DFT-LDA run on hexagonal TaMoS4 (space group P-6m2) (remark: without LO-TO splitting) finished: highest-frequency Γ mode without LO–TO splitting = 451 cm^-1